Formula  Space group  System  Theory  Result
Sc₄NiCu₂Ga(11-20) slab  R-3m, #166  6.8 Å film  GGA-PBEsol  workfunction 3.75 eV
Mo₂Ru₂CN  Pm, #6  -  AM05  density of states within about 0.4 eV of the Fermi energy 0.626 states/eV per atom